Simulation summary

Formula; Space group; Theory; Formation energy from the elements [eV atom⁻¹]
Ti2Nb2C3; R3m; PET-OMAD-S (machine-learned potential); -0.72